CuZn2Al (I4/mmm), neutral copper-on-aluminum antisite, periodic cell with 36 atoms / DFT (r2SCAN) / density of states within about 0.4 eV of the Fermi energy: 0.308 states/eV per atom
BaUSi2O8 (Cmcm), neutral silicon self-interstitial, periodic cell with 24 atoms / BLYP+U+D3(BJ)-ATM (remark: doubtful) / net μ_spin per cell: 2 Bohr magnetons